Crystal, System, Theory, Remark, Result
decomposition of SiH2I2* to SiHI2* + H* over silicon-terminated NbSi2(10-12) with preadsorbed bromine (6.5 atoms/nm²), cell cross-section 1.53 nm^2, rev-vdW-DF2, "this method missed its lab check on clean surfaces' barriers; the surface itself rearranges; the layer rearranges into a higher form than its reference, and a lower one may exist; the barrier may be far too high, as the top wasn't joined to the reactant; no saddle, as the path falls straight to the products", ΔE_max of the proposed path vs. adsorbed reactant 1.17 eV; proposed-path peak energy vs. separately adsorbed products 0.97 eV; E_max(proposed path) − E(gas-phase reactant) 0.71 eV
amorphous In-Ga oxide (In:Ga = 2:1), "O atom (bonded to 2 In and 1 Ga; 3.08 Å from the defect) at interstitial H (charge -1; as H on metal; nearest metals Ga at 1.7 Å, In at 2.2 Å, In at 2.8 Å, Ga at 2.9 Å and Ga at 3.1 Å)", LAK on r2SCAN geometries, such values missed their lab check; a learned potential made the glass; the structure isn't a minimum in HSE06; usually not the lowest form at this charge, ¹⁷O C_Q 2.29 MHz
polar orthorhombic HfO2 (space group 29) with a cation-site Sn fraction of 6.25%, "lattice-matched to the polar phase's (001) plane under 0% biaxial strain, own minimum-energy orientation, cation disorder from a single Hf30Sn2O64 SQS", r2SCAN+rVV10, not checked against measurements, relative energy (polar Pca2_1 film = 0) 0.0 meV per formula unit
"Al0.67Sc0.33N, layered hexagonal, buckling suppressed by constraint, cation-site dopants Zn (8.33%) and Ti (8.33%)", "unstressed, disorder represented by a single Al24Sc16Ti4Zn4N48 quasirandom cell", r2SCAN+rVV10, not checked against measurements, a-axis length 3.454 angstrom; unit-cell dimension along the c axis 4.330 angstrom
the reaction HCOOH* → HCOO* + H* on Ir(111) precovered with 1.9 (Cp) per nm², 1.61 nm² cell, RPBE//rev-vdW-DF2, the layer has a lower arrangement that the search missed, reverse Ea relative to isolated adsorbed products 0.64 eV
OH-terminated m-ZrO2(-111) (4.5 bridging OH nm⁻²), "Hf atom (in C4H13HfN2O; bonded to 2 N and O, and to 2 O of the surface) of the adsorbed product of the step O-Hf(NMe2)3* + H2O → O-Hf(NMe2)2(OH)* + HNMe2 (earlier: Hf(NMe2)4 binds at O-H and loses NMe2 as HNMe2), areal coverage of 0.75 per square nanometer", HSE06 ΔSCF on r2SCAN+rVV10 geometries, "its lab check passed, but had no case like this; its calibration, in a metal, may not carry over; the product may have lower forms; less sure for a transition metal in a compound", BE(Hf 4f7/2) relative to E_vac of the surface prior to adsorption (single-line experimental calibration) 20.34 eV
"Si(100)-(2×1), with one F on each dimer atom", "etch step (*Si)2CF2 → the surface without it + CF2(g) (CF2 leaving; once the site has reacted with 1 F2; C in place of the reacting Si atom), 1.18 nm² cell", r2SCAN+rVV10, this method missed its lab check on desorption, ΔE for the reaction giving separated products 3.57 eV
hydroxyl-terminated hexagonal La2O3(0001) with a surface OH density of 10.0 nm⁻², "surface O atom (bonded to 2 H and 2 La; donating an H bond to O; 0.2 Å below the adsorbate-free surface's top heavy atom) beside reacted Cl2 (split into 2 × Cl (on La)), areal coverage of 0.83 per square nanometer", HSE06 ΔSCF on r2SCAN+rVV10 geometries, "its lab check passed, but had no case like this; one of several forms of this termination; the surface is metastable, as it has a lower form; other products may be lower; a little less sure, as it converged slowly", BE(O 1s) relative to E_vac of the surface prior to adsorption (single-line experimental calibration) 536.97 eV